First-principles data

KAg2F4 (I4/mmm) / r2SCAN+rVV10 / volumetric mass density 4.81 g/cc / cohesion energy 3.28 eV atom⁻¹ / D(EF) 0.18 per eV per atom
NaNiCo2O6 (C2/m) / r2SCAN+U / volumetric mass density 4.26 g/cc / formation energy with respect to competing phases 53 meV atom⁻¹
Mg₂MnH₆ (#139) / r2SCAN meta-GGA / volumetric mass density 2.68 g/cc / cohesion energy 2.50 eV atom⁻¹ / D(EF) 0.231 per eV per atom
LiV2S4 (C2/m) / r2SCAN meta-GGA / volumetric mass density 3.27 g/cc / formation energy with respect to competing phases -9 meV atom⁻¹ / cohesion energy 4.49 eV atom⁻¹ / D(EF) 0.38 per eV per atom
Li₅Fe₄O₉ (#12) / r2SCAN+U / volumetric mass density 4.07 g/cc / formation energy with respect to competing phases 83 meV atom⁻¹ / D(EF) 0.16 per eV per atom
Tm(OH)3 (P1) / optB86b-vdW / volumetric mass density 5.54 g/cc [measured: Tm(OH)3 (P63/m): density = 6.28 g/cm³]
Fe₂O₃ (#12) / DFT (PBE) / volumetric mass density 4.84 g/cc / formation energy with respect to competing phases 10 meV atom⁻¹ / cohesion energy 5.11 eV atom⁻¹ [measured: Fe2O3 (R-3c): cohesive energy = 2404.3 kJ/mol, or 4.9838 eV per atom (298.15 K, atomisation enthalpy at 298 K); Fe2O3 (trigonal, R-3c): density = 5240 kg/m³, or 5.24 g/cm³ (293 K)]
FeNbO₄ (#12) / DFT (PBE) / volumetric mass density 4.53 g/cc / formation energy with respect to competing phases 12 meV atom⁻¹ / cohesion energy 6.14 eV atom⁻¹